Crystal & System & Functional & Remark & Result \\
\hline
step with initial state cyclo[CCCHCH(O)CH]* and final state CHCCCHCHO* on Rh (100) & - & rev-vdW-DF2 & not checked against measurements & reaction energy with each species adsorbed separately -0.62 eV \\
the aqueous cleavage of the Ti-N bond of TiF3-NH2 (a cluster model of the oxidised surface of a nitride of Ti) by H3PO4 & 3 further explicit waters, etchant at 1 mol/L, a path on which the metal first binds the new group & LC-ωPBE-D3(BJ)/SMD//B3LYP-D4 & this method missed its lab check; includes the metal's uptake of water; the metal may hold too few waters & Gibbs free energy of the product complex relative to the separated reactants at 25 °C -136.6 kJ/mol \\
sapphire (aluminium oxide) & gold dopant on an aluminum site, charge 0, spin 1, about C3 symmetry, nucleus: Al with 6 O at 1.82 to 1.99 Å, 3.25 Å from the atom with the most spin, mean of 3 alike & HSE06 hybrid DFT & the isotropic part lacks core polarization & smallest-magnitude principal component of A(²⁷Al) -1.61 MHz; ²⁷Al principal hyperfine constant A_ii (middle in magnitude) -2.52 MHz; principal ²⁷Al hyperfine coupling of largest magnitude -2.97 MHz \\
coherent, periodic (111) multilayer of perovskite-phase BaTiO3 and CaTiO3 & 2:2 layering, zero stress, R3, pc axes labelled a ≤ b ≤ c & DFT-LDA & not checked against measurements & average Ti polar off-centering along a 0.077 Å; mean Ti polar displacement ⟨u_b⟩ 0.077 Å; average polar displacement of Ti along c 0.077 Å \\